DFT results

Task: estimate the AM05 result for PdPtGeSi [Pm] (remark: doubtful: it includes the strain energy of another functional's geometry).
Answer: energy of mixing from Pt2GeSi and Pd2GeSi in the Pmc21 structure -10.74 meV/atom

Task: estimate the PBEsol result for PdPt3Ge2Si2 [Pm] (remark: doubtful: it includes the strain energy of another functional's geometry).
Answer: energy of mixing from Pt2GeSi and Pd2GeSi in the Pmc21 structure -3.175 meV/atom